First-principles data

Compound & Case & Method & Remark & Result \\
\hline
amorphous HfO$_2$ surface with an OH density of 6.7 nm⁻² & GeCl4 adsorbed, 1.19 nm² supercell & transition-state theory on rev-vdW-DF2//r²SCAN+rVV10 & not checked against measurements; one patch of a glass that a learned potential made & activation energy for molecular desorption from the Arrhenius equation at 250 °C 0.88 eV; log10 of the molecular desorption rate constant in s⁻¹ at 150 °C 7.4; log10 of the molecular desorption rate constant in s⁻¹ at 250 °C 9.4; log10 of the molecular desorption rate constant in s⁻¹ at 350 °C 10.7; log10 of the molecular desorption rate constant in s⁻¹ at 450 °C 11.7 \\
bare Ru(0001) surface & HfCl4 adsorbed on a full inhibitor layer of 1-octanethiol (bound by OctSH → C8H17S* + ½ H2; 5.7 per nm²), supercell area 1.57 nm², p$_{gas}$ = 10 Pa & transition-state theory on r²SCAN+rVV10 & not checked against measurements; with estimated vibrations & log10 of the fractional coverage of physisorbed or chemisorbed intact molecules in equilibrium with the gas at 250 °C, not counting reactions -10.6 \\
clean TiN(100) & reaction Mo(CO)6 → Mo(CO)5* + CO* at a full inhibitor layer of benzotriazole (bound by benzotriazole → C6H4N3* + ½ H2; 5.0 per nm²), less one molecule per cell,, 1.78 nm² supercell & r²SCAN+rVV10 & - & length of the reacting Mo–C bond in the transition-state structure 3.83 Å; length of the reacting C–Ti bond in the transition-state structure 3.02 Å \\
bare Cu(110) surface & reaction MoO2Cl2 → MoO2Cl* + Cl* at a full inhibitor layer of (dimethylamino)trimethylsilane (bound by SiMe3(NMe2) → SiC5H14N* + ½ H2; 1.9 per nm²), less one molecule per cell,, supercell area 1.08 nm², p$_{gas}$ = 10 Pa & transition-state theory on rev-vdW-DF2//r²SCAN+rVV10 & not checked against measurements; an upper limit; with estimated vibrations & log10 of net reaction events per site per second at 250 °C, disregarding competing reactions 4.2; log10 of net reaction events per site per second at 400 °C, disregarding competing reactions 3.5; log10 of net reaction events per site per second at 550 °C, disregarding competing reactions 0.5 \\
amorphous RuO$_2$ film on Ru(0001) bearing 3.8 OH/nm² (model of the native oxide on Ru) & tetrakis(dimethylamido)hafnium adsorbed on a full inhibitor layer of bis(dimethylamino)dimethylsilane (bound by SiMe2(NMe2)2 + H* → SiC4H12N* + C2H7N; 1.9 per nm²), 1.57 nm² supercell & r²SCAN+rVV10 & a surface atom is drawn up, over an unknown barrier; one patch of a glass that a learned potential made & d$_{min}$(Hf_molecule–O_surface) 1.94 Å; height of the precursor Hf atom above the topmost heavy atom of the undisturbed layer 1.5 Å; net Bader charge of the adsorbed molecule 0.76 e \\
CoSi$_2$(111) (bare, Si-Co-Si termination) & reaction Ru(tmm)(CO)3 → Ru(tmm)(CO)2* + CO* (Ru(tmm)(CO)3 = tricarbonyl(trimethylenemethane)ruthenium) at a full inhibitor layer of (dimethylamino)trimethylsilane (bound by SiMe3(NMe2) → SiC5H14N* + H*; 2.7 per nm²), less one molecule per cell,, supercell area 1.10 nm², p$_{gas}$ = 10 Pa & transition-state theory on rev-vdW-DF2//r²SCAN+rVV10 & not checked against measurements; from a constrained structure, not a true saddle; the top may be a constrained point on the way into the layer; with estimated vibrations & log10 of net reaction events per site per second at 150 °C, disregarding competing reactions -10.9; log10 of net reaction events per site per second at 250 °C, disregarding competing reactions -9.1; log10 of net reaction events per site per second at 350 °C, disregarding competing reactions -7.9 \\
2×1-reconstructed Si(100) with both atoms of each dimer terminated by one Cl apiece & reaction Cl* + HfCp(NMe2)3 → NMe2* + Hf(C5H5)Cl(NMe2)2 (HfCp(NMe2)3 = (cyclopentadienyl)tris(dimethylamido)hafnium), supercell area 1.18 nm², p$_{gas}$ = 10 Pa & transition-state theory on r²SCAN+rVV10 & this method missed its lab check on sticking probabilities; a lower path may exist & log10 of the back-reaction rate constant in s⁻¹ at 250 °C -8.1; log10 of the reactive sticking coefficient at 250 °C -15.7 \\
amorphous SiO$_2$ surface with an OH density of 4.1 nm⁻² & reaction [C8H17O3P]H* + Ru(EtCp)2 → [C8H17O3P]Ru(EtCp)* + EtCpH (Ru(EtCp)2 = bis(ethylcyclopentadienyl)ruthenium) at a full inhibitor layer of octylphosphonic acid (bound by OctPO3H2 + OH* → PC8H18O3* + H2O; 4.1 per nm²), less one molecule per cell,, supercell area 1.45 nm², p$_{gas}$ = 10 Pa & transition-state theory on HSE06-D3(BJ)//r²SCAN+rVV10 & not checked against measurements; one patch of a glass that a learned potential made; the reference layer relaxed to a lower form; the separated products may be too high; the slab has a lower form; with estimated vibrations & E$_a$,des of the gaseous product at 250 °C (Arrhenius) 1.30 eV; log10 k$_{des}$ (k$_{des}$ in s⁻¹) for the gaseous product at 250 °C 8.0 \\
clean c-TaN(100), distorted & reaction Ru(C6H6)(chd) → C12H13Ru* + H* (by C-H scission, on the surface's metal atoms; Ru(C6H6)(chd) = (benzene)(1,3-cyclohexadiene)ruthenium), 1.54 nm² supercell & optB88-vdW//r²SCAN+rVV10 & r2SCAN+rVV10 missed its lab check on barriers; a higher saddle may lie on the way; a lower path may exist; a structure isn't fully relaxed; crowded by its periodic images; its electronic state is in doubt; the adsorbed molecule has a nearly broken bond; the ideal slab's distortion is peculiar to this cell & transition-state energy relative to the adsorbed state 1.48 eV \\
bare Mo(110) surface & reaction Hf(MeCp)2Me2 → Hf(MeCp)2Me* + Me* (Hf(MeCp)2Me2 = dimethylbis(methylcyclopentadienyl)hafnium), 1.12 nm² supercell & RPBE//r²SCAN+rVV10 & r2SCAN+rVV10 missed its lab check on barriers; from a constrained structure, not a true saddle & E$_{TS}$ relative to the separated reactants 0.62 eV \\
wurtzite-phase ZnO(0001) hydroxylated to a coverage of 5.6 bridge-bonded OH per nm² & HfCl4 adsorbed on a full inhibitor layer of butanethiol (bound by BuSH + OH* → C4H9S* + H2O; 5.5 per nm²), less one molecule per cell,, supercell area 1.44 nm², p$_{gas}$ = 10 Pa & transition-state theory on r²SCAN+rVV10 & not checked against measurements; the polar slab has an unscreened field; with estimated vibrations & log10 of the fractional coverage of physisorbed or chemisorbed intact molecules in equilibrium with the gas at 250 °C, not counting reactions -5.9 \\
bare W(110) surface & trichloro(cyclopentadienyl)hafnium adsorbed on a full inhibitor layer of aniline (bound by aniline → C6H6N* + ½ H2; 2.7 per nm²), less one molecule per cell,, 1.48 nm² supercell & r²SCAN+rVV10 & - & d$_{min}$(Cl_molecule–W_surface) 2.57 Å; d$_{min}$(Hf_molecule–W_surface) 2.98 Å; height of the precursor Hf atom above the topmost heavy atom of the undisturbed layer 0.4 Å; net Bader charge of the adsorbed molecule -0.59 e \\